DFT results

[r2SCAN] Ag9GaAl2 (P4/mmm): states at the Fermi level = 0.27 per eV per atom
[r2SCAN] Na2Tl (C222_1): states at the Fermi level = 0.14 per eV per atom
[r2SCAN] La2Pt4AlGe3 (P-4m2): states at the Fermi level = 0.52 per eV per atom
[r2SCAN] MgNiRhZn (F-43m): states at the Fermi level = 0.41 per eV per atom
[r2SCAN] La7Pt2Ge2 (Imm2): states at the Fermi level = 0.80 per eV per atom
[r2SCAN] Ti4CrFe3 (P4/mmm): states at the Fermi level = 0.50 per eV per atom
[r2SCAN+rVV10] ordered MoTe0.5SeS0.5 (P3m1): states at the Fermi level = 0.061 per eV per atom
[r2SCAN] LaAu2Ga3 (P6/mmm): states at the Fermi level = 0.30 per eV per atom
[r2SCAN] Cu2TiGa (Fm-3m): states at the Fermi level = 0.39 per eV per atom
[r2SCAN] ScPdZnGa (F-43m): states at the Fermi level = 0.31 per eV per atom
[r2SCAN] CuTi2Se4 (Fd-3m): states at the Fermi level = 0.47 per eV per atom
[r2SCAN] La4Sn5Ge2 (P2/m): states at the Fermi level = 0.39 per eV per atom
[r2SCAN] Cr2AlC (R3m): states at the Fermi level = 0.42 per eV per atom
[r2SCAN] BaPdIn6 (P4/mmm): states at the Fermi level = 0.30 per eV per atom
[r2SCAN] CoRh2 (Cm): states at the Fermi level = 1.05 per eV per atom
[r2SCAN] Ti4Cu2O (Fd-3m): states at the Fermi level = 0.57 per eV per atom
[r2SCAN] V6RhCu (Pm-3): states at the Fermi level = 0.87 per eV per atom
[r2SCAN] SrLaAgSi3 (Fmmm): states at the Fermi level = 0.46 per eV per atom
[r2SCAN] Ti3Ta2Nb2 (C2/m): states at the Fermi level = 1.54 per eV per atom
[r2SCAN+rVV10] anti-Th3P4-type Nd4Sb3: states at the Fermi level = 0.99 per eV per atom
[r2SCAN] CaUP2 (R-3m): states at the Fermi level = 0.56 per eV per atom
[r2SCAN] SrPdIn2Ge (I4mm): states at the Fermi level = 0.34 per eV per atom
[r2SCAN] La2Pd5Ag (I4/mmm): states at the Fermi level = 0.15 per eV per atom
[r2SCAN] Nb6Mo5Cr (Immm): states at the Fermi level = 0.61 per eV per atom